Simulation summary

Sb₂Se₂Te (space group R3m), ε_[11̄00] = +2.4%, uniaxial / SevenNet-l3i5+D3(BJ) (machine-learned potential) (remark: without LO-TO splitting) / ω_max(Γ) 189 1/cm
Ag₂CuNbTe₄ (space group P4̄2m) / r2SCAN (remark: without LO-TO splitting) / ω_max(Γ) 247 1/cm
Sc₃GeSe₂ (space group Immm), ε_[100] = +1.5%, uniaxial / r2SCAN (remark: without LO-TO splitting) / ω_max(Γ) 250 1/cm
SrAg₂Se₂ (space group I4/mmm) / PET-OMat-S (machine-learned potential) (remark: without LO-TO splitting) / ω_max(Γ) 159 1/cm